Calculated properties

## hydroxylated (0001) surface of α-Al2O3 with a bridging OH density of 15.3 nm⁻², reaction (O)2AlEt* + H2O → (O)2Al(OH)* + C2H6 (co-reactant's ligand exchange; following O-H* + AlEt3 → O-AlEt2* + C2H6 and then O-H* + O-AlEt2* → (O)2AlEt* + C2H6; the grafted Al is bonded to two O and one OH of the surface), A = 1.37 nm² per surface cell
HSE06-D3(BJ)//r2SCAN+rVV10 results
remark: r2SCAN+rVV10 missed its lab check on barriers
activation energy from the adsorbed state: 1.08 eV
relative energy of the transition state (zero = separated reactants): 0.45 eV
reverse barrier from the adsorbed products: 2.19 eV

## clean TiN(100), reaction W(NtBu)2(NMe2)2 → W(NtBu)2(NMe2)* + NMe2* (dissociative adsorption), A = 1.16 nm² per surface cell
rev-vdW-DF2//r2SCAN+rVV10 results
remark: r2SCAN+rVV10 missed its lab check on barriers; a lower path may exist; crowded by its periodic images
activation energy from the adsorbed state: 1.00 eV
relative energy of the transition state (zero = separated reactants): -1.71 eV
reverse activation barrier Ea(rev): 0.24 eV
Ea,overall (largest energy increase from any state to a later one): 1.00 eV

## otherwise unpassivated Si(001)-(2×1), reaction SiH2Cl* → SiH2* + Cl* (decomposition of an adsorbed fragment; the group's Cl moves to a surface Si atom that is three or more bonds from its site, and its Si atom bonds to a surface Si atom that is two bonds from its site) at the two atoms of one dimer (Si-SiH2Cl and Si-Cl), A = 2.36 nm² per surface cell
rev-vdW-DF2//r2SCAN+rVV10 results
remark: r2SCAN+rVV10 missed its lab check on barriers; a state with two lone dangling bonds may have a lower, spin-polarized form; the reference surface relaxed to a lower form
Ea: 0.49 eV
reverse activation barrier Ea(rev): 0.78 eV

## otherwise clean InP(110) surface, reaction C2H5* + H* → C2H6(g) (recombinative desorption) at two bonded surface atoms (In-C2H5 and P-H), A = 1.47 nm² per surface cell
r2SCAN+rVV10 results
remark: this method missed its lab check on barriers; a higher saddle may lie on the way
Ea: 1.69 eV
reverse barrier from the adsorbed products: 2.09 eV